Calculated properties

We ran r2SCAN+rVV10 on a single Co adatom on Cu(100) with Pt in a quarter of its top layer (remark: the added element's arrangement is assumed) and found that its adatom–Cu bond length (shortest) at the lowest-barrier diffusion transition state is 2.27 angstrom, its saddle-point height over the outermost atom of the clean surface, lowest-energy hopping path is 1.69 angstrom, its Bader partial charge at the lowest-barrier hop's transition state is 0.30 e and its Hirshfeld spin moment (absolute value) of the diffusing adatom at the top of the lowest hopping barrier is 2.14 Bohr magnetons.

We ran optB88-vdW//rev-vdW-DF2 on dissociation of adsorbed TaCl into adsorbed Ta and Cl on Al-terminated Al₃Ta(110) precovered with 17.2 Al per nm² (1.4 nm² surface supercell) (remark: the same calculation in rev-vdW-DF2 missed its lab check on clean surfaces' barriers; a lower path, on which other bonds change too, may exist) and found that its ETS(covered) − ETS(clean), both relative to the gas phase is 0.11 eV.

We ran r2SCAN on an In atom (neighbours O at 2.12, 2.14, 2.16, 2.17 and 2.32 Å; nearest metal Zn at 3.07 Å; 5.14 Å from the defect) at an O vacancy with one H 2.6 Å away (charge 0; as H on metal; the missing O was bonded to 4 In; the metals nearest to the vacant site are In at 2.1 Å, In at 2.2 Å, In at 2.6 Å, In at 2.7 Å and Ga at 3.6 Å) in amorphous InGaZnO₄ with a low mass density of 5.53 g cm⁻³ (remark: a learned potential made the glass; this form is never the stable one in HSE06) and found that its local s spin magnetization inside the PAW sphere is 0.000 electrons, its p-projected spin density integrated over the atomic PAW sphere is 0.000 electrons and its spin-up minus spin-down d occupation in the atom's PAW sphere is 0.000 electrons.

We ran HSE06 on an O vacancy with added 2 H near the interface of Hf0.5Zr0.5O2/SiO2 on Si(001) (0.1 Angstrom into the amorphous Hf₀.₅Zr₀.₅O₂ layer from interface 2, the first SiO₂–Hf₀.₅Zr₀.₅O₂ interface) (remark: one site in one model; its depth differs with its charge; this method missed its lab check) and found that its isotropic hyperfine coupling constant A_iso of the 29Si nucleus with the most spin density, charge state +1 is -783.4 MHz.